Calculated properties

Calculations on conduction electrons in double perovskite barium indium tantalate with HSE06 + SOC yield a S (600 K, doping 1e+18 cm⁻³) of -837 uV/K, a S (600 K, doping 1e+19 cm⁻³) of -638 uV/K, a S (600 K, doping 1e+20 cm⁻³) of -440 uV/K and a S (600 K, doping 1e+21 cm⁻³) of -245 uV/K.

With r²SCAN+rVV10, we obtain for monoclinic Ba$_{2}$HOAt (C2/m) (at 600 K) a median mean free path Λ of thermal energy carriers of 3.7 nm, a median velocity of the phonons responsible for heat conduction of 1.4 km/s and a median relaxation time τ of the heat carriers of 3.5 ps.